First-principles data

Ca2MnTaO6 (P21/m) | DFT-PBEsol | density of states within about 0.4 eV of the Fermi level 0.142 states/eV per atom | spin polarisation near the Fermi level 92.52 % | largest spin moment on one atom 3.369 μB
YClBr2 (C2/m), sheet, 1 layer | r²SCAN+D3(BJ) | formation energy -2.42 eV/atom
rock-salt ZrN(001) slab, 15.9 Å thick film | DFT-PBEsol | density of states within about 0.2 eV of the Fermi level 0.339 states/eV per atom
Mg3IrCu2(10-10) slab (P-3m1, no. 164), 7.6 Å thick film | rev-vdW-DF2 (remark: doubtful: it includes the strain energy of another functional's geometry) | surface energy 1.44 J/m2
AgZn4 (C2/m), (100) surface, 11.8 Å film | hybrid DFT (HSE06) | computed band gap 0.00 eV
WMo3Se4Te4 (Pmm2, no. 25), neutral Se vacancy (next to 2 Mo and 1 W), supercell of 24 atoms | r²SCAN+rVV10 | mean outward shift of the defect site's first shell of neighbours -0.067 Å | largest shift of a host atom 0.142 Å
ullmannite-type PdSbSe | DFT (r2SCAN) | density of states within about 0.4 eV of the Fermi level 0.398 states/eV per atom
eulytite-type Bi4Ge3O12, Ru-on-Bi substitution, substituted fraction x = 1/8 | rev-vdW-DF2 (remark: doubtful) | computed widest gap near the Fermi level 1.078 eV [measured: undoped Bi4Ge3O12 (eulytite, I-43d): band gap 4.1 eV (298 K, approximate)]
VRh2Ga (I4/mmm, no. 139), neutral Ga-on-vanadium antisite, 32 atoms per supercell, pure elements as reference | vdW-DF2 (remark: doubtful: it includes the strain energy of another functional's geometry) | formation energy 0.37 eV
MgCu2Zn4 (I4/mmm, no. 139), neutral Cu vacancy, supercell of 28 atoms | DFT (r2SCAN) | density of states within about 0.4 eV of the Fermi level 0.294 states/eV per atom
Ta2W2S7Te (P3m1) | DFT-PBEsol | density of states within about 0.4 eV of the Fermi level 0.357 states/eV per atom
HfPdAs(10-10) slab (P-62m, no. 189), 11.5 Å thick film | DFT (r2SCAN) | surface energy 1.55 J/m2
antiperovskite Ni3InN, Cd-on-In substitution, substituted fraction x = 1/8 | hybrid DFT (HSE06) | density of states within about 0.4 eV of the Fermi level 0.239 states/eV per atom
Sr3CaRu2O9 (P21/c) | r²SCAN+D3(BJ) (remark: not the ground state) | computed widest gap near the Fermi level 0.692 eV | computed gap between filled and empty levels 0.692 eV
Ca4IrPt (C2/c), (001) surface, 7.8 Å film | DFT (r2SCAN) | work function 2.96 eV
ThSi2-type YSi2 (I41/amd) | optB88-vdW | density of states within about 0.4 eV of the Fermi level 0.395 states/eV per atom